(100) tetragonal Ag2NiSn surface (P4/nmm), 4.2 Å film by PBE (remark: doubtful: it includes the strain energy of another functional's geometry) -> surface formation energy 0.79 J/m2
monoclinic CdHgZnS3 (Cm) by PBE -> unit cell dimension a 13.57 Å, lattice parameter b 4.073 Å, c 5.817 Å, density ρ 5.423 g/cm^3, average nearest-neighbor distance 2.434 Å, conventional-cell β 115.3 °
(001) orthorhombic indium monosulfide surface (Pnnm), 7.9 Å film by MACE-MPA-0+D3(BJ) (machine-learned potential) -> surface formation energy 0.51 J/m2
(110) tetragonal Zr3Si surface (P4_2/n), 7.7 Å film by r2SCAN+D3(BJ) -> mean density of states in a window of roughly ±0.2 eV centred on E_F 0.910 states/eV per atom
(100) tetragonal ordered AlP0.2As0.8 surface (I-4), 17.8 Å film by PBEsol -> computed band gap E_g 0.38 eV
(100) orthorhombic Ge3Si2C surface (Imm2), 7.2 Å film by PBEsol -> surface formation energy 0.99 J/m2
trigonal In3Ga2AlP6 (P3m1), neutral V(P) (site 5 of 6), 36-atom cell, from the pure elements by SevenNet-l3i5 (machine-learned potential) -> defect formation energy 1.65 eV
YCoGa5 (P4/mmm), Ni substituting for Co, 1 in 4 by PBE -> substitution energy E_sub -0.06 eV
CsCl-type CsI (Pm-3m), (110) surface, 15.9 Å film by PBE0@PBE -> computed band gap E_g 5.17 eV; vs expt.: CsI (B2 (CsCl type), Pm-3m): band gap 6.4 eV (at zero pressure)
ScZrGa2Ge2 (Amm2), (010) surface, 5.8 Å film by r2SCAN+SOC -> work function 3.83 eV
TaMoS2Se2 (P3m1), Sb substituting for Ta, 1 in 4 by PBE+D3(BJ) -> unit cell dimension a 3.328 Å, c 12.40 Å, mean distance between the dopant and its 6 nearest neighbours 2.680 Å, volume change per atom 2.683 %
trigonal Sr3TaNb2O9 (P-3m1) by MACE-MPA-0 (machine-learned potential) -> transverse acoustic velocity v_T in polycrystalline form 3.449 km/s, elastic Debye temperature θ_D 482.0 K
cubic ZnCdIn4O8 (F-43m) by SevenNet-l3i5 (machine-learned potential) -> V/N 13.9 Å³ per atom
(010) monoclinic GaAlB2N4 surface (Cm), 4.2 Å film by PBEsol -> surface formation energy 1.61 J/m2
Na3AsSe4 (P-421c) by PBE -> unit cell dimension a 7.427 Å, c 7.475 Å, density ρ 3.703 g/cm^3, average nearest-neighbor distance 2.613 Å, shortest nearest-neighbor distance 2.363 Å
Pb2SSe (P4/nmm), (100) surface, 8.5 Å film by LAK -> surface formation energy 0.24 J/m2
(110) tetragonal Hf3C2N surface (I4/mmm), 4.6 Å film by PBEsol -> surface formation energy 2.03 J/m2
cubic Ga8PN7 (Fm-3m) by PBE -> density ρ 6.628 g/cm^3, average nearest-neighbor distance 2.172 Å, unit cell dimension a 8.829 Å, average distance from N to its 6 nearest neighbors 2.195 Å, average distance from P to its 6 nearest neighbors 2.300 Å
(11-20) rhombohedral ordered Mg0.5Cd0.5Se surface (R3m), 6.5 Å film by HSE06@PBE -> valence band maximum below the vacuum level 6.41 eV
monoclinic Sn3SiGe2O12 (P2) by PBE (remark: doubtful) -> hole effective mass m_h* harmonically averaged over directions 3.670 m_0
GaAl5N6 (Cm) by HSE06@PBE -> computed largest energy gap near the Fermi level 5.270 eV, computed E_gap (HOMO-LUMO) 5.270 eV
normal spinel zinc orthostannate, neutral V(O), 28-atom cell, from the pure elements by PBE -> defect formation energy 2.41 eV
PbSeO3 (P21/m), (001) surface, 6.4 Å film by PBE -> electron affinity χ 2.25 eV
(11-20) rhombohedral alumina surface (R3m), 9.0 Å film by HSE06 -> valence band maximum below the vacuum level 7.75 eV
(100) orthorhombic Lu2Al2GeSi surface (Imm2), 5.9 Å film by PBEsol (remark: doubtful: the cell's symmetry or starting geometry may have kept it from a lower structure) -> average nearest-neighbor distance 2.626 Å, film thickness measured between the outermost atomic centers 4.772 Å, shortest nearest-neighbor distance 2.423 Å
NbTaC2 (P4/mmm), (110) surface, 9.0 Å film by PBEsol (remark: doubtful: it includes the strain energy of another functional's geometry) -> surface formation energy 1.87 J/m2
(111) germanium-I surface, 16.4 Å film, hydrogen-capped by r2SCAN -> valence band maximum below the vacuum level 4.53 eV
(010) monoclinic HgP4 surface (P2_1/c), 10.4 Å film by PBEsol -> surface formation energy 0.64 J/m2
hexagonal ordered Ge1.5Si1.5N4 (P-6), S(N) (next to 3 Ge), 1 in 16 by MS2 (remark: doubtful: it includes the strain energy of another functional's geometry) -> substitution energy E_sub 3.46 eV
(100) orthorhombic nickel monosilicide surface (Pnma), 10.2 Å film by PBE (remark: doubtful: it includes the strain energy of another functional's geometry) -> surface formation energy 2.13 J/m2
Mo2SSeTe2 (P3m1), neutral Se vacancy (site 1 of 2), 36-atom cell by LDA -> total magnetization of the cell 0.023 μB, largest single-site spin moment (m_max) 0.007 μB
trigonal lutetium fluoride (P-3c1) by PBE -> unit cell dimension a 6.764 Å, c 6.931 Å, density ρ 8.416 g/cm^3, average nearest-neighbor distance 2.287 Å, shortest nearest-neighbor distance 2.257 Å; vs expt.: LuF3 (orthorhombic, Pnma): density 8.3 g/cm³ (298 K)